First-principles data

LaLiCu2Ni2 in P-3m1 | HSE06 | density of states within about 0.2 eV of the Fermi energy 0.342 states/eV per atom
Be4ZnTe5 in I-4m2 | HSE06 (remark: doubtful: it includes the strain energy of another functional's geometry) | formation enthalpy -0.5 eV/atom